Calculated properties

Formula; Space group; Theory; Remark; Energy of mixing ΔE_mix (reference states: HgO and CdO, both in space group Pnma) [meV atom⁻¹]
CdHgO2; Pmmn; MACE-MPA-0 (machine-learned potential); doubtful: it includes the strain energy of another functional's geometry; 78.44
Cd5Hg3O8; P1; SevenNet-l3i5+D3(BJ) (machine-learned potential); -; 9.048